Calculated properties

orthorhombic Ba2 Ga1 Pt3 [Pmm2] was studied in PET-OMat-S (machine-learned potential), where its minimum optical phonon frequency ω$_{min}$ at the Γ point (imaginary modes negative) equals 51.58 cm-1.
orthorhombic Ge3 Si1 Sn4 [Pmm2] was studied in SevenNet-l3i5 (machine-learned potential), where its minimum optical phonon frequency ω$_{min}$ at the Γ point (imaginary modes negative) equals 28.86 cm-1.
Within PET-OMat-S (machine-learned potential), Bi2O2Se [I4/mmm] (+2% biaxial strain in the (100) plane) is found to have a minimum optical phonon frequency ω$_{min}$ at the Γ point (imaginary modes negative) of -41.53 cm-1.
tetragonal Be1 Se1 [P4$_2$/mnm] (-1% uniaxial strain parallel to [001]) was studied in r²SCAN, where its minimum optical phonon frequency ω$_{min}$ at the Γ point (imaginary modes negative) equals 41.65 cm-1, its mean κ$_{lat}$ (T = 300 K) equals 39.93 W/mK, its 300 K lattice thermal conductivity (LTC) transverse to the c axis equals 32.10 W/mK, its κ$_L$ along the c axis at 300 K equals 55.58 W/mK and its orientation-averaged phonon thermal conductivity at 300 K for isotopically pure material equals 51.34 W/mK.
orthorhombic Al1 As1 Ga3 Sb3 [Pmm2] ((100) biaxial strain, ε = +1.2%) was studied in GGA-PBEsol, where its minimum optical phonon frequency ω$_{min}$ at the Γ point (imaginary modes negative) equals 52.44 cm-1.
Within PET-OMat-S (machine-learned potential), rhombohedral Cr3 Hf2 Mn1 [R$\bar{3}$m] (uniaxial strain ∥ [11$\bar{2}$0]: +3.6%, transverse dimensions constant) is found to have a minimum optical phonon frequency ω$_{min}$ at the Γ point (imaginary modes negative) of 146.5 cm-1.
C3IN [P21/m] (at 3 GPa) was studied in HSE06+D3, where its minimum optical phonon frequency ω$_{min}$ at the Γ point (imaginary modes negative) equals 45.26 cm-1.
tetragonal Be1 Ca3 N2 O1 [P4/mmm] was studied in r²SCAN, where its minimum optical phonon frequency ω$_{min}$ at the Γ point (imaginary modes negative) equals 125.5 cm-1, its mean κ$_{lat}$ (T = 300 K) equals 12.09 W/mK, its 300 K lattice thermal conductivity (LTC) transverse to the c axis equals 14.46 W/mK, its κ$_L$ along the c axis at 300 K equals 7.362 W/mK and its orientation-averaged phonon thermal conductivity at 300 K for isotopically pure material equals 12.33 W/mK.